First-principles data

TPSS predicts that GePb₉ (No. 160) (remark: doubtful) has a N(E) within ~0.2 eV of EF of 0.292 states/eV per atom. DFT (r2SCAN) gives WPt (No. 51) (remark: doubtful: the average over energy may be far from the value at the Fermi level itself, and can even change the other way) a N(E) within ~0.2 eV of EF of 0.589 states/eV per atom. r2SCAN+SOC predicts that V₂Al₃ (No. 12) has a N(E) within ~0.2 eV of EF of 0.343 states/eV per atom. r2SCAN+D3(BJ) predicts that ordered ZnTe₀.₂Se₀.₈ (No. 71) has a N(E) within ~0.2 eV of EF of 0.151 states/eV per atom. PBEsol+SOC predicts that CuAl₇ (No. 225) (lattice fixed to that of AgAl₇) (remark: doubtful) has a N(E) within ~0.2 eV of EF of 0.328 states/eV per atom. DFT (r2SCAN) gives TaRhIrAl (No. 47) a N(E) within ~0.2 eV of EF of 0.635 states/eV per atom, a Fermi velocity averaged over the Fermi surface of 4.200 10⁵ m/s, a Hill-averaged shear modulus GH of 84.47 GPa, a Hill Young's modulus EH of 227.7 GPa, a Poisson's ratio (Hill) of 0.348 and a longitudinal acoustic velocity (polycrystalline average) of 5.090 km s⁻¹. DFT (PBEsol) gives Ti₆O (No. 162) (+2.4% [0001] uniaxial strain) a N(E) within ~0.2 eV of EF of 0.797 states/eV per atom, an E_strain of 6.255 meV per atom and a uniaxial stress (tension positive) of 5.384 GPa. DFT (r2SCAN) gives Cu₃AsTe₂Se₂ (No. 5) (+1% [001] uniaxial strain) a N(E) within ~0.2 eV of EF of 0.297 states/eV per atom, an E_strain of 0.320 meV per atom and a uniaxial stress (tension positive) of 0.433 GPa. r2SCAN+SOC gives Ca₃AuAl₃Ge₂ (No. 189) a N(E) within ~0.2 eV of EF of 0.137 states/eV per atom. PBEsol+D3(BJ) gives Ba₂MgCd₃Ge₄ (No. 21) ((001)-plane biaxial strain: -0.5%) (remark: doubtful) a N(E) within ~0.2 eV of EF of 0.347 states/eV per atom. DFT-LDA predicts that TaRhAl (No. 74) has a N(E) within ~0.2 eV of EF of 0.997 states/eV per atom. optB88-vdW predicts that NbTiCN (No. 187) has a N(E) within ~0.2 eV of EF of 0.470 states/eV per atom.